Calculated properties

ZnRhSr₂ (space group No. 38); DFT-PBEsol; mean atomic volume: 27 Å³/atom
Al₄CoIr₅ (space group No. 123); PET-OMat-S (machine-learned potential) (remark: without LO-TO splitting); highest phonon wavenumber at q = 0 (without LO–TO splitting): 424 cm⁻¹
FeNaAs₂O₆ (space group No. 146); DFT-r2SCAN (remark: not the ground state); mean atomic volume: 12 Å³/atom
C₇H₈O₂S (space group No. 2); rVV10; calculated smallest direct gap: 2.533 eV
GST124 (GeSb₂Te₄) (space group No. 119); DFT-r2SCAN; lattice parameter a: 6.078 Å; cell parameter along the c axis: 12.06 Å; D_calc: 6.164 g/cc; mean distance to the closest neighbouring atom: 3.008 Å [experiment: GeSb2Te4 (stable, layered, R-3m): density = 6.467 g/cm³ (calculated from lattice parameters)]
FeZr₃Hf₃Sb₂ (space group No. 189); mBEEF; average DOS within approximately ±0.2 eV of the Fermi level: 0.998 states/eV per atom
NiMn₂W (space group No. 123); MACE-MPA-0 (machine-learned potential); mean atomic volume: 12 Å³/atom
KBiSn2O6 (space group R3); DFT-HSE06; D_calc: 7.155 g/cc; mean distance to the closest neighbouring atom: 2.129 Å; lattice parameter a: 5.733 Å; cell parameter along the c axis: 14.22 Å; Sn-site bond length averaged over the 6 nearest neighbours: 2.074 Å
SrCa3Ti4O12 (space group Amm2); HSE12; calculated bandgap: 4.1 eV
In5GaP4Sb2 (space group Cm), +1.6% biaxial strain in the (001) plane, other dimensions held; DFT-r2SCAN (remark: doubtful: the gap is so narrow that the bands may be crossed or inverted); calculated smallest direct gap: 0.055 eV
SnBa₂Te₃ (space group No. 164); PET-OMat-S (machine-learned potential) (remark: without LO-TO splitting); highest phonon wavenumber at q = 0 (without LO–TO splitting): 119 cm⁻¹
TiAg₂Sr₂Se₅ (space group No. 12); DFT-r2SCAN; Ag-site bond length averaged over the 4 nearest neighbours: 2.713 Å